Computed values

K2NiF4-type rubidium tetrafluorozincate
functional: PBEsol
static dielectric constant κ: 7.6

CsTiO6Cl (space group P312), (0001)-plane biaxial strain: +2.4%
functional: r²SCAN+D3(BJ)-ATM
static dielectric constant κ: 13.5

Be2Zn4Se4STe (space group P1)
functional: r2SCAN
static dielectric constant κ: 9.1

Ca2MgSe3 (space group Immm)
functional: PBEsol
static dielectric constant κ: 17.5

Na2InGaS4 (space group I-4)
functional: PBEsol
static dielectric constant κ: 8.3

Na3BiSb2Te6 (space group C2/m)
functional: PBEsol
remark: doubtful: it relaxed to a cell whose proportions differ from the given one's by over 8%
static dielectric constant κ: 45.7

Na4H4TeS3 (space group P1)
functional: r2SCAN
static dielectric constant κ: 11.4

BaLa2O4 (space group Fd-3m)
functional: PBEsol
static dielectric constant κ: 18.5

TlYTe2 (space group R3m)
functional: PBEsol
static dielectric constant κ: 24.0

KScTeSe (space group P1)
functional: PBEsol
static dielectric constant κ: 16.3

LiN3 (space group C2/m)
functional: r2SCAN
static dielectric constant κ: 9.2

NaLiLaScTe4 (space group P2/m)
functional: r2SCAN
remark: doubtful
static dielectric constant κ: 18.6

InS (indium(II) sulfide) (space group Pnnm), +1% (100) biaxial strain, out-of-plane dimension fixed
functional: r2SCAN
static dielectric constant κ: 13.7

CsKRb2Mg4P4 (space group I4mm), (100)-plane biaxial strain: +2%
functional: r2SCAN
static dielectric constant κ: 10.6

AuAlSeS (space group P-1)
functional: PBEsol
remark: doubtful
static dielectric constant κ: 14.1

SrInAlTeSe3 (space group Aem2)
functional: PBEsol
static dielectric constant κ: 11.5